At the GFN1-xTB (tight binding) level, rock salt PbTe (Fm-3m) (+2.4% uniaxial strain parallel to [001]) shows a strain energy E_s of 16.03 meV/atom and a longitudinal stress in uniaxial tension (+) or compression (−) of 6.790 GPa.
At the MACE-MPA-0 (machine-learned potential) level, hexagonal Ga2Y (P6/mmm) (+1.5% uniaxial strain parallel to [0001]) shows a strain energy E_s of 0.939 meV/atom and a longitudinal stress in uniaxial tension (+) or compression (−) of 0.984 GPa.
According to r²SCAN, SiO2 (C2221) (+2% biaxial strain in the (001) plane, other dimensions held) has a strain energy E_s of 1.673 meV/atom and a mean in-plane normal stress in the tension-positive convention of 1.301 GPa.
At the PBEsol level, a sheet of MoSe2 (+2.4% uniaxial strain in its plane, at right angles to a shortest lattice vector) shows a strain energy E_s of 5.670 meV/atom and an in-plane uniaxial stress (+ tensile, − compressive) of 2.534 N/m.